Computed values

SCAN+rVV10 gives PrPd2Si2 (I4/mmm) (remark: not the ground state) a net magnetic moment of 0.44 μB/atom.

GGA-PBEsol gives NaCl-type PuAs a net magnetic moment of 2.48 μB/atom. Experimentally, it has a saturation moment per atom of 0.335 μB.

r²SCAN gives CoCu5Al (I4mm) a net magnetic moment of 0.26 μB/atom.

r²SCAN predicts that monoclinic IrNiO4 (P2/c, No. 13) (remark: doubtful) has a net magnetic moment of 0.13 μB/atom.

PBEsol+SOC predicts that a (100)-oriented tetragonal MnCo3 surface (I4/mmm, No. 139) (d_slab = 3.5 Å) has a net magnetic moment of 2.31 μB/atom.

r²SCAN predicts that a (10-10)-oriented hexagonal Ti6MnP2 surface (P-62m, No. 189) (d_slab = 5.9 Å) (remark: doubtful) has a net magnetic moment of 0.45 μB/atom.

HSE12s gives a thin film exposing the (100) face of RuCoNiAl (ca. 7 Å thick, outermost aluminum exchanged for iridium) a net magnetic moment of 1.31 μB/atom.

LDA gives a (100)-oriented tetragonal MnAu3 surface (I4/mmm, No. 139) (d_slab = 8.0 Å) a net magnetic moment of 1.06 μB/atom.

HSE predicts that the (100) surface of HfFeNiSi2 (I-4m2) (7.4 Å film) has a net magnetic moment of 0.54 μB/atom.

HSEsol gives tetragonal MnNi2Cu (I4/mmm, No. 139) a net magnetic moment of 1.22 μB/atom.

SOGGA11 predicts that cubic Zr4FeRu3Co16 (P-43m, No. 215) has a net magnetic moment of 1.10 μB/atom.

HSE gives Co2Pd2Ni5 (C2/m) a net magnetic moment of 0.99 μB/atom.

MVS predicts that Cr3Al4 (I4/mmm) has a net magnetic moment of 0.30 μB/atom.

HSE gives a (11-20)-oriented trigonal BaRhBiO6 surface (P312, No. 149) (d_slab = 10.8 Å) a net magnetic moment of 0.11 μB/atom.

r2SCAN+rVV10 gives the (110) surface of Ni3Cu (P4/mmm) (3.5 Å film) a net magnetic moment of 0.54 μB/atom.

r2SCAN+D3(BJ) predicts that monoclinic VCl3 (C2/m, No. 12) has a net magnetic moment of 0.50 μB/atom.